Computed values

Within HSE06, Cu2ZnSnS4 [I-4] (-3.6% uniaxial strain along [110], other dimensions held) is found to have a ⟨d_NN⟩ of 2.313 Å, a d_min(Zn–first shell) of 2.322 Å and a distance from zinc to the furthest atom in its first coordination sphere of 2.329 Å.
Within PBEsol, Fe2Pd3Pt2Ni [Amm2] (ε = -4.5% along [010], all other strain components zero) is found to have a ⟨d_NN⟩ of 2.515 Å, a d_min(Fe–first shell) of 2.447 Å and a distance from iron to the furthest atom in its first coordination sphere of 2.687 Å.
Within HSE06, γ-TaNO ((100) biaxial strain, ε_∥ = +1.6%, ε_⊥ = 0) is found to have a ⟨d_NN⟩ of 1.955 Å, a d_min(O–first shell) of 1.924 Å and a distance from oxygen to the furthest atom in its first coordination sphere of 1.998 Å.
Within r²SCAN, PtCu3 [Pm-3m] (+3% uniaxial strain along [110], other dimensions held) is found to have a ⟨d_NN⟩ of 2.605 Å, a d_min(Cu–first shell) of 2.605 Å and a distance from copper to the furthest atom in its first coordination sphere of 2.684 Å.